Ca2PtAu (space group P4/mmm, No. 123) by LDA → average band velocity magnitude at EF 6.713 10⁵ m/s
TiPtNiZn (space group I-4m2, No. 119) by rMS-RPBEl → average band velocity magnitude at EF 1.972 10⁵ m/s
SrCu (space group R-3m, No. 166) by optB88-vdW (remark: doubtful) → average band velocity magnitude at EF 4.517 10⁵ m/s
Sr2MgAg (space group P4/mmm, No. 123) by HSE06 (remark: doubtful) → average band velocity magnitude at EF 4.588 10⁵ m/s
LaYNiCu (space group Amm2, No. 38) by TASK (remark: doubtful) → average band velocity magnitude at EF 3.458 10⁵ m/s
Mg3Ga (space group P-6m2, No. 187) by OFR2 (remark: doubtful) → average band velocity magnitude at EF 9.290 10⁵ m/s
MgInSnBi (space group P4mm, No. 99) by r2SCAN+SOC (remark: doubtful) → average band velocity magnitude at EF 8.539 10⁵ m/s
La2PdGa (space group P4/mmm, No. 123) by r2SCAN+SOC → average band velocity magnitude at EF 4.057 10⁵ m/s
Zr2PdAl (space group P4/mmm) by r2SCAN+D3(BJ) (remark: doubtful) → average band velocity magnitude at EF 3.460 10⁵ m/s
AgSnBi (space group I4mm) by BLYP (remark: doubtful) → average band velocity magnitude at EF 7.885 10⁵ m/s
Ti3Te (space group Pm-3m) by r²SCAN (remark: doubtful) → average band velocity magnitude at EF 2.518 10⁵ m/s
AsP (space group P2/m, No. 10) by PBEsol+D3(BJ) (remark: doubtful) → average band velocity magnitude at EF 4.906 10⁵ m/s
RhCo3 (space group P4/mmm, No. 123) by PBEsol → average band velocity magnitude at EF 2.842 10⁵ m/s, spin polarization around the Fermi energy -34.46 %, Hill shear modulus 114.7 GPa, modulus of elasticity (Hill average) 295.8 GPa, elastic stiffness constant C11 415.8 GPa, elastic stiffness constant C12 103.0 GPa
YbPb3 (space group Pm-3m, No. 221) by r2SCAN+SOC (remark: doubtful) → average band velocity magnitude at EF 1.547 10⁵ m/s
Ba2PtGa (space group R3m, No. 160) by r2SCAN+D3(BJ)-ATM (remark: doubtful) → average band velocity magnitude at EF 2.419 10⁵ m/s
Ba2PtAl (space group R3m, No. 160) by r²SCAN (remark: doubtful) → average band velocity magnitude at EF 2.472 10⁵ m/s
TiNb2V (space group F-43m, No. 216) by r²SCAN (remark: doubtful: a missing or small moment may come from starting with too little spin, or none) → average band velocity magnitude at EF 3.589 10⁵ m/s
ZrAu2Ga (space group Fm-3m, No. 225) by r2SCAN+rVV10+SOC → average band velocity magnitude at EF 7.565 10⁵ m/s
Ag2Sn (space group I4/mmm) by LDA (remark: doubtful) → average band velocity magnitude at EF 9.656 10⁵ m/s
HfTiPdCu (space group P4mm, No. 99) by HSE06 (remark: doubtful) → average band velocity magnitude at EF 5.597 10⁵ m/s
Zn3Al (space group P4/mmm, No. 123) by HSE06 (remark: doubtful) → average band velocity magnitude at EF 13.18 10⁵ m/s
KErTe2 (space group R-3m) by BEEF-vdW → average band velocity magnitude at EF 0.547 10⁵ m/s, spin polarization around the Fermi energy -87.19 %, largest atomic spin magnetic moment 2.597 μ_B
PrAu2In (space group Fm-3m) by LDA+U (remark: doubtful: the run may have ended in a false, metastable or unconverged electronic or spin state) → average band velocity magnitude at EF 1.716 10⁵ m/s
VPd (space group P4/nmm, No. 129) by HISS (remark: doubtful) → average band velocity magnitude at EF 3.018 10⁵ m/s
YScRuAg (space group P4mm, No. 99) by TASK (remark: doubtful) → average band velocity magnitude at EF 5.001 10⁵ m/s
CaY2Pd (space group P4/mmm, No. 123) by HSE06 (remark: doubtful) → average band velocity magnitude at EF 4.579 10⁵ m/s
Sr2Ca (space group I4/mmm, No. 139) by HSE12 (remark: doubtful) → average band velocity magnitude at EF 4.622 10⁵ m/s
ScTaRuFe (space group F-43m) by r²SCAN (remark: doubtful) → average band velocity magnitude at EF 3.193 10⁵ m/s
CaPb (space group P4/mmm) by MGGAC (remark: doubtful) → average band velocity magnitude at EF 10.57 10⁵ m/s
L12 Fe3Ni by WC (remark: doubtful) → average band velocity magnitude at EF 2.416 10⁵ m/s
HfZr2Ag (space group P4/mmm, No. 123) by r²SCAN (remark: doubtful) → average band velocity magnitude at EF 2.616 10⁵ m/s
ZrAu2Al (space group Fm-3m, No. 225) by WC → average band velocity magnitude at EF 7.061 10⁵ m/s